ZnIn2Se4 (zinc indium selenide) in P3m1, no. 156, 2D form, layer count 1 | rVV10 | formation energy -0.43 eV per atom
Co1 F6 Tl1 in R-3, no. 148, cobalt-site zinc (Zn_Co), sublattice concentration 1/4 | HISS | net μ_spin per cell 11 Bohr magnetons | largest local magnetic moment (spin contribution) 3.268 Bohr magnetons
Ti4NiCu3 in Pmm2 | PBEsol | formation energy -0.20 eV per atom
Nb1 Pd4 in I4/m, no. 87 | r2SCAN+rVV10 | formation energy -0.38 eV per atom
MnNi5, (10-10) film, about 7 Å thick ({11-20} on the underlying hexagonal axes), with Pd for the outermost Ni | HISS | total magnetic moment per atom 1.19 μB per atom
RbCuCl3 (rubidium copper trichloride) in I4/mcm, no. 140, (100)-oriented surface, thickness t = 7.0 Å | PBEsol (remark: doubtful: the k-mesh, or the interpolation on it, may be too coarse) | N(E) within ~0.2 eV of EF 0.063 states/eV per atom
CsCl-type IrAl, aluminum-site molybdenum (Mo_Al), sublattice concentration 1/16 | PBEsol+DMFT | long-time d-shell moment in the paramagnet (maximum over sites) 1.820 Bohr magnetons | maximum instantaneous local moment of a d shell 2.368 Bohr magnetons
ordered HfAs0.5P0.5 in R-3m, no. 166, hafnium-site zirconium (Zr_Hf), sublattice concentration 1/32 | r2SCAN | substitution energy -0.37 eV